Compound	System	Functional	Result
the second intermediate in the aqueous cleavage of the Si-Ge bond of SiH2(OH)-GeH3 (a cluster model of SiGe) by NH2O⁻	3 further explicit waters, etchant at 1 mol/L, associative path; at this point: with the bond broken and a new group on the center	ωB97M-V/SMD//B3LYP-D4	intrinsic atomic orbital charge on the central Si 1.37 e; intrinsic atomic orbital charge on the leaving Ge -0.38 e
second intermediate in the aqueous cleavage of the Si-Si bond of Si(OH)3-SiH2PH2 (a cluster model of phosphorus-doped silicon) by OH⁻	3 further explicit waters, etchant at 1 mol/L, associative path; at this point: with the bond broken and a new group on the center	ωB97M-V/SMD//B3LYP-D4	intrinsic atomic orbital charge on the central Si 1.92 e; intrinsic atomic orbital charge on the leaving Si -0.20 e